DFT results

Formula, Symmetry, Theory, Volume per atom [Å3/atom]
K2GeCl6, No. 87, MS-B86bl, 30.6
Zr2VRh3, No. 71, GGA-PBEsol, 16.3
Co7Ge, No. 225, BEEF-vdW, 11.3
SrAu2O2, No. 141, HSE06, 17.8